Calculated properties

hexagonal TiNbCAs (P6_3mc, no. 186) / DFT (LDA) / density of states within about 0.4 eV of the Fermi level: 0.316 states/eV per atom
TaIr4Al5 (P4/mmm) / DFT-r2SCAN / lattice constant a: 2.955 Å / lattice constant c: 16.07 Å
hexagonal Nb3S4 (P6_3/m, no. 176), Ta substitutional on Nb, site fraction 1/12 / r2SCAN+SOC / density of states within about 0.4 eV of the Fermi level: 0.414 states/eV per atom
monoclinic Mg2MnCl6 (C2/m, no. 12) / rVV10 / lowest optical phonon at the zone centre (negative if imaginary): 61.55 cm⁻¹
tetragonal Co2PtNi (I4/mmm, no. 139), (100) face, 3.6 Å slab / r2SCAN+rVV10 (remark: doubtful: it includes the strain energy of another functional's geometry) / surface energy: 2.58 J/m²
Cu2Te2O5Cl2 (P-4), Br substituting for Cl, 1 in 8 / DFT-HSE06 (remark: not the ground state) / calculated gap between filled and empty levels: 2.962 eV / net spin moment of the cell: 8 μB / largest spin moment on one atom: 0.735 μB
monoclinic ordered YAgSe0.75S0.25Te (Pm, no. 6) / DFT-PBEsol / energy of formation: -1.08 eV per atom
tetragonal Ti3MoGa2 (P4/mmm, no. 123), (110) face, 11.3 Å slab / DFT-PBEsol / density of states within about 0.2 eV of the Fermi level: 0.947 states/eV per atom
orthorhombic BeZnTe2 (Pna2_1, no. 33), (010) face, 12.4 Å slab / DFT-HSE06 / electron affinity: 2.92 eV
W2NiP3 (C2/m) / DFT-r2SCAN / lattice constant a: 12.58 Å / lattice constant b: 3.267 Å / lattice constant c: 8.471 Å / density: 10.26 g/cm³ / mean distance to the nearest neighbour: 2.338 Å / β of the conventional cell: 105.1 °
In4Al3P7 (R3m), neutral P vacancy (site 5 of 7), 42-atom cell / HSE12s / calculated gap between filled and empty levels: 0.000 eV
tetragonal TaMo3 (P4/nmm, no. 129), Ti substitutional on Ta, site fraction 1/8 / r2SCAN+SOC / density of states within about 0.4 eV of the Fermi level: 0.440 states/eV per atom
chalcopyrite CdSnAs2 (I-42d, no. 122), Ru substitutional on Cd, site fraction 1/8 / DFT-r2SCAN (remark: doubtful: the k-mesh, or the interpolation on it, may be too coarse) / lattice constant a: 6.154 Å / lattice constant c: 11.81 Å
orthorhombic ScCoH3 (Cmcm, no. 63), neutral H-site vacancy (4-fold site), 40-atom simulation cell / DFT-r2SCAN (remark: doubtful: the average over energy may be far from the value at the Fermi level itself, and can even change the other way) / density of states within about 0.4 eV of the Fermi level: 0.207 states/eV per atom
rhombohedral Ti2Fe3As2 (R3m, no. 160) / AM05 / calculated widest gap near the Fermi level: 0.686 eV / calculated gap between filled and empty levels: 0.686 eV
tetragonal Ta2Se (P4/nmm, no. 129), Fe substitutional on Ta (14-fold site), site fraction 1/16 / DFT-r2SCAN (remark: doubtful: it includes the strain energy of another functional's geometry) / substitution energy: 1.13 eV
tetragonal CuGa2AsS2 (I-4m2, no. 119), In substitutional on Ga, site fraction 1/10 / DFT-HSE06 / calculated gap between filled and empty levels: 1.145 eV
Hf2RhZn (P4/mmm), (110) surface, 4.6 Å film / r2SCAN+rVV10+SOC (remark: doubtful) / density of states within about 0.2 eV of the Fermi level: 1.188 states/eV per atom
orthorhombic B3Si (Imma, no. 74), Fe substitutional on B (site 2 of 4), site fraction 1/48 / vdW-DF2 / net spin moment of the cell: 1 μB / largest spin moment on one atom: 0.833 μB
rocksalt CdS (Fm-3m, no. 225), W substitutional on Cd, site fraction 1/16 / r2SCAN+rVV10 (remark: doubtful: the moment doesn't fit the electron count, so bands are partly filled on this k-mesh) / net spin moment of the cell: 3.552 μB / largest spin moment on one atom: 1.999 μB
Ti4AlN3 (P63/mmc), B substituting for N (site 2 of 2), 16.7% B / DFT-HSE06 / calculated gap between filled and empty levels: 0.000 eV
hexagonal Mn2IrN (P-6m2, no. 187), (11-20) face, 4.0 Å slab / DFT-PBEsol (remark: doubtful: the cell isn't fully relaxed) / density of states within about 0.2 eV of the Fermi level: 1.084 states/eV per atom / spin polarisation near the Fermi level: -8.32 % / largest spin moment on one atom: 2.620 μB
tetragonal VRh (P4/mmm, no. 123), (101) face, 8.7 Å slab / rev-vdW-DF2 / work function: 4.99 eV
trigonal La2Pd6B (P-3m1, no. 164), (0001) face, 5.3 Å slab / DFT-HSE06 (remark: doubtful: it includes the strain energy of another functional's geometry) / surface energy: 0.78 J/m²
tetragonal SrCd2Ge2 (I4/mmm, no. 139), (100) face, 6.7 Å slab / HISS / work function: 4.01 eV
tetragonal MnCo2CSn (P4/mmm, no. 123), Ni substitutional on Co, site fraction 1/12 / DFT-r2SCAN / density of states within about 0.4 eV of the Fermi level: 0.566 states/eV per atom / spin polarisation near the Fermi level: -34.38 % / net spin moment of the cell: 26.72 μB / largest spin moment on one atom: 2.785 μB
TiTaWMo (F-43m), Re substituting for Mo, 1 in 8 / DFT-HSE06 / density of states within about 0.4 eV of the Fermi level: 0.935 states/eV per atom
SrAuSbTe3 (P21/m), (010) surface, 6.6 Å film / DFT-r2SCAN / electron affinity: 3.73 eV
AgCd2TlS4 (I-42m) / DFT-r2SCAN / elastic constant C44: 21.55 GPa / Poisson's ratio (Hill average): 0.384 / longitudinal speed of sound in a polycrystal: 3.772 km/s / transverse speed of sound in a polycrystal: 1.639 km/s / elastic Debye temperature: 187.3 K
Pt4PdAu (P4/mmm), neutral Au vacancy, 24-atom cell, from the pure elements / DFT-PBEsol / defect formation energy: 1.04 eV
cubic Li9NS3 (Pm-3m, no. 221), neutral N antisite on the S site, 52-atom supercell, elemental reference states / DFT-r2SCAN / defect formation energy: 4.96 eV
trigonal La3Pd6Zn2Al (P-3m1, no. 164), (10-10) face, 4.9 Å slab / DFT-r2SCAN / work function: 3.95 eV